First-principles data

| Crystal | Space group | Method | Remark | Formation energy [eV per atom] |
|---|---|---|---|---|
| Sn2Cd2SeTe3 | Pm | LDA | doubtful: it includes the strain energy of another functional's geometry | -0.24 |
| Ba4Hg | No. 87 | PET-OMat-S (machine-learned potential) | - | -0.22 |